DFT results

1. TaNb2MoCo12 [I4mm], neutral Ta-on-Co antisite (site 1 of 4), 32-atom cell: r2SCAN N(E) within ~0.4 eV of EF 0.806 states/eV per atom
2. Nb3Ir [Pm-3n]: PBEsol N(E) within ~0.4 eV of EF 0.763 states/eV per atom
3. Mg4Au3Bi [R-3m], neutral vacant Au site (Va(Au)) (7-fold site), calculated in a cell of 32 atoms: r2SCAN N(E) within ~0.4 eV of EF 0.262 states/eV per atom
4. Mn3V2PtC2 [Cm]: AM05 (remark: doubtful) N(E) within ~0.4 eV of EF 0.867 states/eV per atom, spin polarization near the Fermi level 5.08 %, maximum spin magnetic moment on a single atom 1.814 μB
5. Ta4AlC3 [P63/mmc], Zr at the Al position (Zr(Al)), 25% Zr doping: HSE06 N(E) within ~0.4 eV of EF 0.285 states/eV per atom
6. BaTaSe3 [P63/mmc], Sc at the Ba position (Sc(Ba)), 1 of 6 replaced: r2SCAN N(E) within ~0.4 eV of EF 0.348 states/eV per atom
7. ordered Hf0.5Zr0.5Se0.5S0.5Te [C2/m]: LDA N(E) within ~0.4 eV of EF 0.289 states/eV per atom
8. Ba2Zn7Al [P-4m2], Au at the Zn position (Au(Zn)) (site 4 of 5), 7.14% Au doping: r2SCAN N(E) within ~0.4 eV of EF 0.559 states/eV per atom